DFT results

r2SCAN + T-matrix and Boltzmann transport run on wurtzite gallium nitride, substitutional Co on the Ga site (Co_{Ga}), charge -1, 3 unpaired electrons, no free-carrier scattering, 1e20 defects/cm³, averaged over directions (remark: this method missed its lab check on dopants that give free carriers; leaves out scattering by the defect's spin or reorientation) finished: phonon thermal conductivity at 300 K with the defect's mass mismatch but unchanged force constants = 228 W m⁻¹ K⁻¹
r²SCAN run on amorphous indium-zinc oxide (1:3 In:Zn), O atom (neighbours Zn at 1.94 Å (which has 3 O), Zn at 1.95 Å (4 O), In at 2.10 Å (6 O), Zn at 2.16 Å (4 O); 2.48 Å from the defect) at interstitial H (charge -1; as H on metal; nearest metals Zn at 1.7 Å, Zn at 1.8 Å, Zn at 2.5 Å, Zn at 2.6 Å and Zn at 3.0 Å) (remark: such values missed their lab check; a learned potential made the glass; usually not the lowest form at this charge; includes a lasting rearrangement of the glass) finished: ¹⁷O C_Q = 2.79 MHz, EFG tensor asymmetry = 0.22
HSE06-D3(BJ)//r2SCAN+rVV10 run on Si(111), with one F on each top Si atom, etch step (*Si)2SiF2 + HCl(g) → (*Si)SiClF2 + *SiH (HCl breaking the Si-Si back bond; once the site has reacted with 1 F2), 1.15 nm² cell (remark: r2SCAN+rVV10 missed its lab check on barriers; an adsorbed atom starts beneath the surface; other bonds change too) finished: ΔE‡_rev = 2.05 eV
RPBE//r2SCAN+rVV10 run on TiN(111) covered by a complete O layer continuing the N sublattice, with H on one third of the O atoms, reaction O-H* + RuCp2 → O-Ru(C5H5)* + CpH (RuCp2 = bis(cyclopentadienyl)ruthenium), 0.93 nm² cell (remark: r2SCAN+rVV10 missed its lab check on barriers; the path was followed in a higher electronic state) finished: surface reaction barrier starting from the adsorbed state = 2.55 eV, transition-state level, with the zero of energy at the separated reactants = 2.68 eV
B2GP-PLYP-D3(BJ)//ωB97X-D3(BJ) run on gas-phase dissociative ionization e⁻ + CoCp(CO)(N2) → CoCp(CO) + N2⁺ + 2 e⁻ (remark: not checked against measurements; a ground state's spin is unsure) finished: 0 K thermochemical limit for the reaction = 16.66 eV
RPBE on rescaled r2SCAN geometries run on ZrN (zirconium nitride) (space group Fm-3m, cubic), freestanding nanowire (growth direction [111], diameter 0.62 nm), 20 atoms per repeat, as Zr10N10, 300 K, current along the wire (remark: not checked against measurements; gapped, so only thermal carriers conduct and the value is very unsure) finished: ballistic conductance = 0.147 G₀, specific ballistic conductance Gb/A = 0.0371 ×10¹⁵ S/m², specific ballistic conductance (G/A) divided by its bulk value = 0.0324, relative conductivity σ/σ_bulk (constant-τ approximation, same τ for both) = 0.0073
HSE06 (relaxed in HSE06) run on amorphous InGaZnO4 containing an O_i defect, at a site where it rests at charge 0 as a peroxide ion, with O bonded to Ga at 1.86 Å, Ga at 2.25 Å, and O bonded to Zn at 1.92 Å, Fermi level at the conduction band minimum, against ½O2 (remark: a learned potential made the glass; not checked against measurements, and a related check on crystals missed; one site in one model; includes a lasting rearrangement of the glass) finished: charged-state formation energy (q = 0) = 1.05 eV, charged-state formation energy (q = -1) = -0.20 eV, charged-state formation energy (q = -2) = -1.56 eV
LAK on r2SCAN geometries run on amorphous 2:1:1 indium-gallium-zinc oxide, In atom (bonded to 5 O; to 6 O without the defect; 2.45 Å from the defect) at an O vacancy (charge +2; the missing O was bonded to 2 In and 1 Zn; nearest metals In at 2.5 Å, In at 2.5 Å, Zn at 2.6 Å, Ga at 2.7 Å and Ga at 3.4 Å) (remark: such values missed their lab check, which had only other elements; a learned potential made the glass; the sign means little, as η is near 1) finished: C_Q(¹¹⁵In) = -282 MHz